r2SCAN ΔSCF gives a substitutional Be impurity at the Zr site (BeZr) in monoclinic zirconium oxide (P2_1/c, No. 14) (charge -2, atom: O with 1 Be at 1.53 Å and 2 Zr at 2.07 to 2.13 Å, 1.5 Å from the defect) (remark: such values missed their lab check) an oxygen 1s core-electron binding energy minus its value at the same site in the defect-free lattice of -0.17 eV, an O 1s core-level shift with respect to the site-averaged pristine bulk value of -0.39 eV, an initial-state contribution to the O 1s core-level shift relative to the same site in the perfect crystal of -0.53 eV and a core-hole screening component of the oxygen 1s XPS chemical shift vs. the same crystallographic site in the defect-free crystal of 0.36 eV.
optB88-vdW//r2SCAN+rVV10 predicts that the reaction BCl3 → BCl2* + Cl* (opening one of the surface's Si-Si bonds) on Si(100)-(2×1), with one Cl on each dimer atom (1.18 nm² cell) (remark: r2SCAN+rVV10 missed its lab check on barriers) has a ΔE‡ (from the adsorbed state) of 2.77 eV and a transition-state level, with the zero of energy at the separated reactants of 2.43 eV.
r2SCAN+rVV10 gives HfCl4 adsorbed on H-terminated diamond(111) (one H per surface C) (coverage 1.14 per nm², intact) a deformation energy of the surface of 0.00 eV, an adsorbate preparation energy of 0.00 eV, an interaction energy between the deformed adsorbate and the deformed surface of -0.39 eV, a non-local van der Waals contribution to the adsorption energy of -0.33 eV, a change in zero-point energy upon adsorption of 0.01 eV and a largest harmonic wavenumber of the adsorbed species of 399 cm-1.
harmonic transition-state theory on RPBE//rev-vdW-DF2 gives BNB(a) → BN(a) + B(a) on the Ru(0001) facet a log10 of the forward rate constant in s⁻¹ at 200 °C of -4.1, a log10 of the forward rate constant in s⁻¹ at 300 °C of -1.1, a log10 of the forward rate constant in s⁻¹ at 400 °C of 1.0 and a common logarithm of the rate constant of the back reaction in s⁻¹ per site, at 300 °C and unit coverages of 4.8.
DFT-LDA gives gadolinium-doped wurtzite GaN (8.33% of cation sites) ((0001) film at +1% biaxial strain, one quasi-random Ga44Gd4N48 cell) (remark: not checked against measurements) an ε⊥(0) relative to c at fixed strain of 10.70 and a static dielectric constant along c at fixed strain of 12.09.
DFT-LDA predicts that wurtzite Al0.75Sc0.25N in which Hf replaces 8.33% of the cations and C replaces 8.33% of the anions (stress-free, one quasi-random Al32Sc12Hf4C4N44 cell, single domain) (remark: not checked against measurements) has a 33 component of the piezoelectric stress tensor e of 2.90 C/m², a 31 component of the piezoelectric stress tensor e of -0.84 C/m², a 15 component of the piezoelectric stress tensor e of -0.24 C/m² and an effective piezoelectric stress coefficient e31,f of a clamped film of -2.76 C/m².
r2SCAN + transition-state theory with r2SCAN vibrations gives vanadium disilicide (VSi2) (P6_222, No. 180) (0.2 at.% excess Si) (remark: this method missed its lab check on diffusion in compounds; leaves out a mechanism that could be faster; a lower path may exist; uses lower magnetic states in which it wasn't relaxed) an Arrhenius activation energy of the basal-plane mass-transport diffusion coefficient of V (not the tracer coefficient) at 300 °C of 4.74 eV, a log10 D of V (D in cm²/s, net transport, not tracer) at 100 °C, perpendicular to the c axis of -66.4, a log10 D of V (D in cm²/s, net transport, not tracer) at 300 °C, perpendicular to the c axis of -44.1, a log10 D of V (D in cm²/s, net transport, not tracer) at 400 °C, perpendicular to the c axis of -38.0, a D0,⟂c(V), net-transport diffusion coefficient, not tracer of 0.004 cm²/s and an activation volume of the non-tracer, net-transport diffusivity of V within the ab plane of 0.64 atomic volumes.
r2SCAN meta-GGA predicts that Al-segregated Mo(110)/Ru(0001) coincidence interface (one solute atom per 1.05 nm², matched at 15:16 surface cells, rotated by 24.7°, Ru strained by 3% and 0.9%) (remark: not checked against measurements; an idealized interface, with no sites tried inside the Ru) has a free-surface segregation energy of a solute from a substitutional site in bulk Mo to the Mo fracture surface (negative if bound) of -0.80 eV.
r2SCAN+rVV10 predicts that the ligand transfer F* + CCl4 → Cl* + CFCl3, which hands Cl to a top Al atom (originally bonded to 3 O and 3 F) on fluorinated α-Al2O3(0001), with 15.3 F per nm² (1.37 nm² cell) (remark: this method missed its lab check on barriers; a lower path may exist; a surface atom is also pulled from its site) has a ΔE‡ relative to the adsorbed state of 2.79 eV and a relative energy of the transition state, with the separated reactants as zero of 2.49 eV.
detailed balance with unit sticking on optB88-vdW//rev-vdW-DF2 predicts that adsorbed Rh(CH2CHCH2)3 on Al/Rh-terminated RhAl(110) (remark: the same calculation in rev-vdW-DF2 missed its lab check on binding energies) has a desorption rate constant at 200 °C, log10(k/s⁻¹) of 9.2, a desorption rate constant at 300 °C, log10(k/s⁻¹) of 10.5 and a desorption rate constant at 400 °C, log10(k/s⁻¹) of 11.5.
HSE06 (relaxed in HSE06) predicts that hydrogen interstitial in low-density a-InGaZnO4 with a density of 5.24 g cm⁻³ (remark: a learned potential made the glass; not checked against measurements; in r2SCAN it would probably ionise first at some sites; a larger cell would probably lower r2SCAN's barrier at some sites) has a σ(Em,min) over sites, metal-bound H → OH, q = -1 of 0.44 eV.
ωB97M-V/SMD//B3LYP-D4 gives the solution-phase Si-Si bond oxidation of Si(SiH3)3-SiH3 (Si cluster model, oxidizer: H2O2, solvent: water) (3 further explicit waters, etchant at 1 mol/L, multistep oxidation) (remark: this method missed its lab check; in ωB97M-V/SMD it lies below a neighboring minimum, so is no barrier from that side) a ΔG_TS1 vs. isolated reactants (Si–O bond making plus 2 H transfers, T = 25 °C) of 103.4 kJ mol⁻¹.
LAK on r2SCAN geometries predicts that an O atom (bonded to 3 In and 1 Zn; 3.38 Å from the defect) at interstitial H (charge +1; as a hydroxyl; nearest metals Zn at 2.2 Å, Ga at 2.5 Å, In at 2.7 Å, In at 2.7 Å and In at 2.7 Å) in a-InGaZnO (In:Ga:Zn = 5:1:3) (remark: such values missed their lab check; a learned potential made the glass; the structure isn't a minimum in HSE06) has a ¹⁷O NMR quadrupolar coupling parameter C_Q of 2.10 MHz.
PBE0-D3(BJ)//ωB97X-D3(BJ) gives the dissociative attachment process e + SnO(OH)2 → O + Sn(OH)2⁻ in the gas phase (remark: not checked against measurements) a minimum energy thermochemically required for the reaction at 0 K of 1.74 eV.
HSE06 on r2SCAN geometries gives an In atom (neighbours O at 2.06, 2.12, 2.18, 2.31 and 2.63 Å; H at 1.76 Å; nearest metal Ga at 3.12 Å; 1.76 Å from the defect) at an O vacancy holding two H (charge +2; as one H on metal and a hydroxyl; the missing O was bonded to 2 In, 1 Ga and 1 Zn; nearest metals Zn at 2.0 Å, Ga at 2.1 Å, In at 2.5 Å, In at 2.9 Å and Ga at 3.2 Å) in a-InGaZnO (In:Ga:Zn = 1:2:1) (remark: such values missed their lab check, which had only other elements; a learned potential made the glass) a C_Q (e²qQ/h) of ¹¹⁵In of -362 MHz and an EFG asymmetry parameter η of 0.49.
PBE0-D3(BJ)//ωB97X-D3(BJ) predicts that the reaction WOCl(g) + e⁻ → WO(g) + Cl⁻(g) (remark: not checked against measurements; a ground state's spin is unsure) has a minimum energy thermochemically required for the reaction at 0 K of 1.20 eV.
r2SCAN-D4/SMD//B3LYP-D4 with no outer waters gives the aqueous conversion of [Cu(C2H7O7P2)(H2O)4]⁺ (octahedral, doublet, ligand bound by 1 alcohol OH and 1 phosphoryl O, protonated at coordinated alcohol O and phosphoryl O ×3) to [Cu(C2H7O7P2)(H2O)4]⁺ (square pyramidal, doublet, ligand bound by 1 phosphoryl O, protonated at alcohol O and phosphoryl O ×3) (ligand, in any protonation state: 1-hydroxyethane-1,1-diphosphonate) (remark: not checked against measurements) a change in standard Gibbs free energy at 25 °C of 10.3 kJ mol⁻¹.
HSE06 on r2SCAN+rVV10 geometries gives rs-MgO (16-f.u. supercell, 1 Mg replaced with Be) ((111) film at -2% biaxial strain, space group Cm) (remark: not checked against measurements) a theoretical band-gap energy of 6.8 eV.
r2SCAN+rVV10 predicts that one Fe atom on free-standing pristine monolayer 1T-HfS2 (where it lands, in a periodic sheet of 48 atoms) has an energy of the highest occupied state referenced to the atom-side vacuum level of -5.79 eV and a LUMO level, with the atom-side vacuum level as zero of -4.83 eV.
DFT-LDA gives TiO2 in the rutile structure with Al on 2 of the Ti sites and 1 O site left vacant in 16 formula units (lowest arrangement found, (110) film clamped to the lattice of IrO2, space group Cm, the ideal rutile cell's axes a ≤ b) (remark: the same calculation in r2SCAN+rVV10 missed its lab check; the rutile cell can't hold a distortion that may lower it; for one orientation of the dopants; the cell is polar, so this may be a frozen ferroelectric's response; r2SCAN+rVV10 missed a lab check of how strain shifts anatase's soft mode; undoped rutile TiO2 comes out much too soft) an ω_soft (E ∥ a) of 56 cm-1, a wavenumber of the soft transverse optical phonon polarised along b of 56 cm-1, a soft-mode frequency ωs in the c direction of 85 cm-1, a soft-mode share of the a-axis lattice permittivity of 0.18, a soft-mode fraction of the ionic dielectric constant along b of 0.18 and a fractional soft-mode contribution to ε_ion along c of 0.10.
ωB97M-V/SMD//B3LYP-D4 predicts that the aqueous cleavage of the Si-N bond of Si(OH)2-NH in the ring Si(OH)2NH(SiH2NH) (a cluster model of silicon nitride) by F⁻ (3 further explicit waters, etchant at 1 mol/L, associative path) (remark: this method missed its lab check) has a relative electronic energy of the pre-reactive complex (separated reactants set to zero) of -53.0 kJ mol⁻¹, an electronic energy of transition state 1 (silicon–fluorine bond formation) referenced to the infinitely separated reactants of -37.3 kJ mol⁻¹, an electronic energy change on forming the intermediate adduct from the isolated reactants of -66.4 kJ mol⁻¹, an electronic energy of transition state 2, where the silicon–nitrogen bond breaks and 2 hydrogen transfers occur, relative to infinitely separated reactants of -53.7 kJ mol⁻¹ and an electronic energy of the exit-channel complex relative to the separated-reactant asymptote of -143.0 kJ mol⁻¹.
rev-vdW-DF2 gives cyclo[CCHCHCHCH] adsorbed on Rh(111) precovered with 9.9 O per nm² (1.01 nm² cell) (remark: the layer rearranges into a higher form than its reference, and a lower one may exist; the search may have missed a lower arrangement of the layer) a nearest surface Rh distance from adsorbate C of 2.00 Å, a d_max(C-C) within the adsorbate of 1.47 Å and a r(C–H) within the adsorbate of 1.09 Å.
r2SCAN ΔSCF on r2SCAN+rVV10 geometries gives a surface O atom (bonded to Hf, and to Si of the adsorbate; accepting an H bond from O; level with the adsorbate-free surface's top heavy atom) beside the adsorbed product of the step O-H* + SiMe3(NMe2) → O-SiMe3* + HNMe2 on a-HfO2 with OH coverage of 6.7 nm⁻² (coverage 0.84 per nm²) (remark: its lab check passed, but had no case like this; one small patch, and a learned potential made the glass; the product may have lower forms) an O 1s core-level binding energy (CLBE, from the surface's pre-adsorption vacuum level, aligned to one measured peak) of 534.89 eV, an O 1s BE shift from the substrate signal of 0.54 eV, an O 1s initial-state shift vs. the substrate line of -0.19 eV and a final-state (screening) contribution to the O 1s binding energy shift from the substrate line of 0.73 eV.
r2SCAN+rVV10 predicts that isolated Ni atom on substrate-free 1H-MoSe2 single layer with a through-thickness Se divacancy, one Se atom missing from each face at the same lateral site (remark: not checked against measurements; the top is a crossing of two electronic states) has a permeation barrier across the sheet, referenced to the landing site of 1.36 eV.